DFT results

We ran r2SCAN+rVV10 shifted to the HSE06 gap on C14H15N3OS (P21) and found that its b-axis refractive index at 589 nm is 1.66, its index of refraction at 18° to the a-axis for a wavelength of 589 nm is 1.91 and its refractive index n for 589 nm light polarised at 30° to the c axis is 2.02. When C6H16Br4CuN2 (P-1) is calculated with r2SCAN+rVV10 shifted to the HSE06 gap, the refractive index along c* at a wavelength of 589 nm is 1.73, the index of refraction at 32° to the a-axis for a wavelength of 589 nm is 1.94 and the refractive index at 589 nm in a direction 32° from the b axis is 1.95. When V9Sc7O24 (No. 1) is calculated with r2SCAN+U shifted to the HSE06 gap, the refractive index n for 589 nm light polarised at 40° to the c axis is 2.16, the index of refraction at 51° to the a-axis for a wavelength of 589 nm is 2.20 and the refractive index at 589 nm in a direction 33° from the b axis is 2.24. When Na2NdBiTe4 (P2/m) is calculated with r2SCAN+rVV10 shifted to the HSE06 gap, the n (λ = 589 nm, E nearly ⊥ ab) is 3.46, the index of refraction at 6° to the a-axis for a wavelength of 589 nm is 3.87 and the b-axis refractive index at 589 nm is 4.15.